Calculated properties

NbSiSb [Pnma, orthorhombic] / r²SCAN / formation energy per atom -0.39 eV/atom
Cs2NaBiBr6 [Fm-3m] / r²SCAN / formation energy per atom -1.57 eV/atom
Co2CeAs2 [I4/mmm, tetragonal] / r²SCAN / formation energy per atom -0.74 eV/atom
HfNaRbF6 [P-1, triclinic] / LDA / formation energy per atom -3.62 eV/atom
ZrS2 [P63mc] / r²SCAN+D4 / formation energy per atom -1.80 eV/atom; vs experimental value: ZrS2 (hexagonal, P-3m1): formation enthalpy -577.4 kJ/mol (298 K)
Pd6Ge2P [P3, trigonal] / r²SCAN / formation energy per atom -0.51 eV/atom
Li2BN2 [I4/mmm, tetragonal] / GGA-PBE / formation energy per atom -0.46 eV/atom
CsLa3SbTe [Immm], no spin / GGA-PBE / formation energy per atom -0.95 eV/atom
LuCsO2 [P2_1/m, monoclinic] / r²SCAN / formation energy per atom -2.83 eV/atom
Hf11GaN12 [P-3m1, trigonal] / r²SCAN / formation energy per atom -1.77 eV/atom
Pt3Ba5Sb [P3m1, trigonal] / r²SCAN+rVV10 / formation energy per atom -0.82 eV/atom
Al4IrLaSi2 [P4/mmm, tetragonal] / r²SCAN / formation energy per atom -0.72 eV/atom
BiLiO2 [Ibam, orthorhombic] / r²SCAN+D4 / formation energy per atom -1.63 eV/atom
Sr3H4(BH4)2 [Immm] / r²SCAN / formation energy per atom -0.50 eV/atom
Cs3BrCl2 [P4/mmm, tetragonal] / r²SCAN+rVV10 / formation energy per atom -2.24 eV/atom
K2ZnH4 [Fddd] / r²SCAN+rVV10 / formation energy per atom -0.28 eV/atom